We ran r2SCAN meta-GGA on Al5AsSb4 (space group Imm2) (at 0.5 GPa) and found that its volume is 28 Å³ per atom.

We ran r2SCAN+D3(BJ) on NbOClBr2 (space group C2) (remark: without LO-TO splitting) and found that its top zone-centre optical mode is 650 1/cm.

We ran r2SCAN meta-GGA on ScCo3B2 (space group P6/mmm) (+2% uniaxial strain along [11-20]) and found that its electronic DOS in a window of about ±0.2 eV centered on the Fermi energy is 0.510 states/eV per atom, its E_strain is 3.596 meV atom⁻¹ and its applied uniaxial stress (σ > 0 for tension) is 5.720 GPa.

We ran PBEsol+SOC on SnSiGe2 (space group P3m1) (at 1.5 GPa) and found that its electronic DOS in a window of about ±0.2 eV centered on the Fermi energy is 0.110 states/eV per atom.

When CdZn4STe4 (space group I-4) is calculated with r2SCAN meta-GGA, the hole conductivity effective mass (directional harmonic mean) is 0.275 m_0.

We ran DFT (PBEsol) on Mg2ZnHg3Se3Te3 (space group Cm) and found that its G_VRH is 14.35 GPa, its Young's modulus (Voigt–Reuss–Hill average) is 38.80 GPa, its Hill-averaged Poisson ratio is 0.352, its aggregate compressional wave velocity VP is 3.178 km s⁻¹, its vt (polycrystal) is 1.517 km s⁻¹ and its Debye characteristic temperature from elastic data is 164.1 K.

When OCl2 (space group I41/amd) is calculated with HISS, the calculated lowest direct band-gap energy E_dir is 3.858 eV.

We ran r2SCAN meta-GGA on Na2CaSnSTe3 (space group Cm) (+3% biaxial strain in the (100) plane, other dimensions held) and found that its min. optical phonon freq. at Γ (imag. as negative) is 37.41 1/cm, its average high-frequency dielectric constant is 4.399 and its directionally averaged long-wavelength refractive index is 2.097.

When NaSrTeI (space group R3m) is calculated with HSE06+BSE, the BSE refractive index at 589 nm is 2.441.

When Sc3Cu2Zn3 (space group P-62m) is calculated with r2SCAN meta-GGA, the volume is 17 Å³ per atom.

We ran DFT (PBEsol) on potassium diiodoaurate(I) (KAuI2) (space group C2/m) and found that its calculated lowest direct band-gap energy E_dir is 2.913 eV.

We ran HSE06 hybrid DFT on MoCuAl (space group P4/nmm) and found that its calculated bandgap energy is 0.0 eV.